aqueous cleavage of the Si-O bond of Si(OH)3-OC2H5 (a cluster model of deposited SiO2) by water, pure water, 3 explicit water molecules added, associative alternative to the lowest pathway identified by LC-ωPBE-D3(BJ)/SMD//B3LYP-D4 (remark: this method missed its lab check) → Gibbs energy barrier at 25 °C (largest rise from the reactants or any minimum reached first) 93.7 kJ/mol
β-Ga2O3(010), hydroxylated, terminal OH 5.8 nm⁻², bridging OH 5.8 nm⁻², reaction O-H* + AlMe3 → O-AlMe2* + CH4 (first ligand exchange), lateral cell area of 1.37 nm² by transition-state theory on r2SCAN+rVV10 (remark: this method missed its lab check on barriers) → log10 of the rate constant of crossing the barrier in s⁻¹ (from the adsorbed state, 100 °C) 7.2, log10 of the rate constant of crossing the barrier in s⁻¹ (from the adsorbed state, 200 °C) 8.5, log10 of the rate constant of crossing the barrier in s⁻¹ (from the adsorbed state, 300 °C) 9.3, log10 of the rate constant of crossing the barrier in s⁻¹ (from the adsorbed state, 400 °C) 9.9
WCl5···Si(NH2)(OSiH3)3 reactant complex leading to W(NHSi(OSiH3)3)Cl4 and HCl in the gas phase, doublet; second reactant: a molecular model of an amino group on oxide; surface modeled: silicon oxynitride by ωB97X-D3(BJ) → H-Cl distance (bond that the reaction forms) 2.67 Å, H-Cl Mayer bond order (bond that the reaction forms) 0.00
an extra Co atom in amorphous Si4O5N2, charge -1, mean over cells' lowest sites by r2SCAN meta-GGA (remark: this method missed its lab check; a learned potential made the glass) → distance from Co to its nearest atom 2.00 Å
amorphous In-Ga-Zn oxide (In:Ga:Zn = 2:1:2), O atom (bonded to 1 Ga and 3 Zn; 3.07 Å from the defect) at an O vacancy (charge +2; the missing O was bonded to 1 In and 3 Zn; nearest metals Zn at 1.9 Å, Zn at 2.4 Å, Zn at 2.4 Å, In at 2.6 Å and Zn at 3.1 Å) by r2SCAN meta-GGA (remark: such values missed their lab check; a learned potential made the glass; the sign means little, as η is near 1) → quadrupole coupling C_Q of ¹⁷O 2.77 MHz, field-gradient asymmetry η 0.93
CrF3(01-12) slab at its fivefold-coordinated site, reaction Cr(CH3)2* + F* + Al(CH3)3(g) → Cr(CH3)3* + AlF(CH3)2(g) at a top Cr atom (originally bonded to 5 F), A = 1.27 nm² per surface cell by rev-vdW-DF2//r2SCAN+rVV10 (remark: not checked against measurements; a state may be metastable; includes a rearrangement of the surface; its electronic state is in doubt) → reaction energy of the ligand's uptake 0.93 eV
reaction SiCl3OC(CH3)(CHC(CH3)(O))* → SiCl2OC(CH3)(CHC(CH3)(O))* + Cl* on Ni/Si-terminated NiSi(010) (axes b < a < c) by harmonic transition-state theory on r2SCAN+rVV10//rev-vdW-DF2 (remark: the same calculation in rev-vdW-DF2 missed its lab check on barriers) → log10 of the backward rate constant in s⁻¹ (300 °C, per site at unit coverages) -4.2, log10 of the reaction probability per collision from the gas (300 °C) 0.0
2H-MoS2 (P63/mmc) with Re on 4.17% of the Mo sites (7.7×10²⁰ cm⁻³), bulk layered crystal, periodic array of neutral dopants, at the undoped r2SCAN+rVV10 lattice, no spin-orbit coupling by HSE06 on r2SCAN+rVV10 geometries (remark: this method missed its lab check; the sampled k-points may miss some valleys) → optical effective mass (undoped host with as many electrons in jellium) 0.655 m_e, unscreened plasma energy (undoped host with as many electrons in jellium) 1.27 eV
bixbyite yttria, Zn dopant on an Y site, Y site in a shell of 6 O, mean radius 2.28 Å, charge states -1 and -2 with net moments of 0 μB and 1 μB respectively by HISS (remark: it has rearranged away from the named sites; one charge is never the lowest (negative U); one vibration describes it poorly; from an extrapolated curve; such values missed their lab check) → Huang Rhys factor (charge -2, from the geometry of charge -1) 66
α-quartz SiO2 (P3221), Sn on Si's site next to a vacancy of O, in its lowest form at each charge by DD-r2SCAN (remark: the supercell may bias an open shell's anisotropy; not checked against measurements) → lowest principal value of the elastic dipole (positive if it expands the crystal) (charge -1, Fermi level at the valence band top) -2.6 eV, middle principal value of the elastic dipole (positive if it expands the crystal) (charge -1, Fermi level at the valence band top) 3.4 eV, highest principal value of the elastic dipole (positive if it expands the crystal) (charge -1, Fermi level at the valence band top) 7.0 eV
hydroxylated α-Al2O3(0001) slab carrying 15.3 bridging OH groups per square nanometer of surface, Al atom (in C4H10AlO; bonded to O and C, and to 2 O of the surface) of the adsorbed product of the step O-AlEt2* + H2O2 → O-AlEt(OEt)* + H2O (earlier: AlEt3 monomer binds at O-H and loses Et as C2H6), coverage 0.73 × 10¹⁴ cm⁻² by r2SCAN on r2SCAN+rVV10 geometries (remark: the product may have lower forms) → Bader charge of Al (ground state) 2.42 e, Bader charge of Al (with the core hole, counting its charge) 2.72 e, adsorbate's gain of Bader electrons with the core hole (which overstates the charge transfer) 0.27
Si_Nb substitutional defect in amorphous NbN, sample mean, one value per site by r2SCAN meta-GGA (remark: a learned potential made the glass) → Bader charge of Si 1.78 e, Bader volume of Si 8.6 Å³, magnetic moment of Si 0 μB, distance from Si to its nearest atom 1.80 Å
clean Cu(111) surface, one impact of a neutral 25 eV Kr atom, incidence: normal, impact parameters: 0.71 Å and 1.90 Å (two first-layer Cu atoms), slab temperature: 0 K, depth origin: topmost host atom, positive downward by r2SCAN molecular dynamics (remark: one trajectory, not a mean) → gain in potential energy (at 1.3 fs) -0.04 eV, gain in potential energy (at 9.8 fs) -0.04 eV, gain in potential energy (at 18.4 fs) 0.13 eV, gain in potential energy (at 27.1 fs) 1.20 eV, gain in potential energy (at 36.3 fs) 7.73 eV, gain in potential energy (at 40.8 fs) 11.10 eV
diamond(111):H at full coverage (one H per topmost C atom), ordered monolayer of the alkene C10H20 (C-H* + R-CH=CH2 → C-CH2CH2R*, R = octyl), 3.65 molecules/nm², 1 per cell by rev-vdW-DF2 → number of gauche bonds in the tails 0 per cell, mean number of bonds to the surface 1 per molecule, bond length from the molecule's C to the surface's C 1.58 Å
MoI4 adsorbed on Mo(110) precovered with 10.7 NH per nm², 1.12 nm² cell by RPBE//rev-vdW-DF2 (remark: the same calculation in rev-vdW-DF2 missed its lab check on clean surfaces; the layer rearranges into a higher form than its reference, and a lower one may exist) → adsorption energy (negative if bound) -0.22 eV
the reaction SiH2Cl2* → SiHCl2* + H* on Si-terminated IrSi(011) (axes b < a < c) precovered with 4.4 PF3 per nm², 1.57 nm² cell by rev-vdW-DF2 (remark: this method missed its lab check on clean surfaces' barriers) → activation barrier from the adsorbed reactant 0.60 eV, reverse activation barrier from the separately adsorbed products 0.84 eV, energy of the transition state relative to the gas-phase reactant 0.29 eV, energy of the transition state less that on the clean surface, both relative to the gas 0.70 eV